the gas-phase reaction GaH2(NMe2) → GaH2 + NMe2 was studied in ωB97M-V//PBE0-D3(BJ) (remark: not checked against measurements), where its enthalpy of bond dissociation at 298 K equals 334.8 kJ/mol, its reaction free energy at 298 K and 1 bar equals 281 kJ/mol, its reaction free energy at 500 K and 1 bar equals 245 kJ/mol and its reaction free energy at 700 K and 1 bar equals 211 kJ/mol.
Within ωB97M-V//PBE0-D3(BJ), the gas-phase reaction Ag(iPr-fmd) → Ag + iPr-fmd (iPr-fmd: N,N'-diisopropylformamidinato) (remark: not checked against measurements) is found to have an enthalpy of bond dissociation at 298 K of 213.2 kJ/mol, a reaction free energy at 298 K and 1 bar of 171 kJ/mol, a reaction free energy at 500 K and 1 bar of 141 kJ/mol and a reaction free energy at 700 K and 1 bar of 111 kJ/mol.
Within ωB97M-V//PBE0-D3(BJ), the gas-phase reaction Cr(C6H6)(CO)3 → Cr(CO)3 + C6H6 (remark: not checked against measurements; unsure, as CCSD(T) disagrees; a ground state's spin is unsure) is found to have an enthalpy of bond dissociation at 298 K of 264.0 kJ/mol, a reaction free energy at 298 K and 1 bar of 197 kJ/mol, a reaction free energy at 500 K and 1 bar of 152 kJ/mol and a reaction free energy at 700 K and 1 bar of 107 kJ/mol.
the gas-phase reaction Pt(CO)3(PMe3) → Pt(CO)2(PMe3) + CO was studied in ωB97M-V//PBE0-D3(BJ) (remark: not checked against measurements), where its enthalpy of bond dissociation at 298 K equals 60.3 kJ/mol, its reaction free energy at 298 K and 1 bar equals 10 kJ/mol, its reaction free energy at 500 K and 1 bar equals -25 kJ/mol and its reaction free energy at 700 K and 1 bar equals -59 kJ/mol.
the gas-phase reaction YCl2(OSiMe3) → YCl2 + OSiMe3 was studied in r2SCAN-D4//PBE0-D3(BJ) (remark: not checked against measurements), where its enthalpy of bond dissociation at 298 K equals 542.0 kJ/mol.
the gas-phase reaction InH3(PH3) → InH3 + PH3 was studied in r2SCAN-D4//PBE0-D3(BJ) (remark: this method missed its lab check), where its enthalpy of bond dissociation at 298 K equals 45.0 kJ/mol.
Within ωB97M-V//PBE0-D3(BJ), the gas-phase reaction La(iPr-fmd)3 → La(iPr-fmd)2 + iPr-fmd (iPr-fmd: N,N'-diisopropylformamidinato) (remark: not checked against measurements) is found to have an enthalpy of bond dissociation at 298 K of 493.9 kJ/mol, a reaction free energy at 298 K and 1 bar of 425 kJ/mol, a reaction free energy at 500 K and 1 bar of 375 kJ/mol and a reaction free energy at 700 K and 1 bar of 325 kJ/mol.
the gas-phase reaction PdF2 → PdF + F was studied in PBE0-D3(BJ) (remark: not checked against measurements; spin-orbit coupling is treated only roughly; a ground state's spin is unsure), where its enthalpy of bond dissociation at 298 K equals 294.4 kJ/mol and its ΔrS(298 K, 1 bar) equals 131 J/(mol K).
Within r2SCAN-D4//PBE0-D3(BJ), the gas-phase reaction HfPh(NMe2)3 → Hf(NMe2)3 + Ph (remark: not checked against measurements) is found to have an enthalpy of bond dissociation at 298 K of 351.0 kJ/mol.
the gas-phase reaction SnCl2(OH2) → SnCl2 + H2O was studied in CCSD(T)//PBE0-D3(BJ) (remark: not checked against measurements), where its enthalpy of bond dissociation at 298 K equals 59.9 kJ/mol.
Within ωB97M-V//PBE0-D3(BJ), the gas-phase reaction IrCp(CO)(PH3) → IrCp(PH3) + CO (remark: not checked against measurements; a species has a lower, rearranged form) is found to have an enthalpy of bond dissociation at 298 K of 276.9 kJ/mol, a reaction free energy at 298 K and 1 bar of 227 kJ/mol, a reaction free energy at 500 K and 1 bar of 193 kJ/mol and a reaction free energy at 700 K and 1 bar of 159 kJ/mol.
the gas-phase reaction TiCp(NMe2)3 → Ti(NMe2)3 + Cp was studied in CCSD(T)//PBE0-D3(BJ) (remark: not checked against measurements), where its enthalpy of bond dissociation at 298 K equals 363.8 kJ/mol.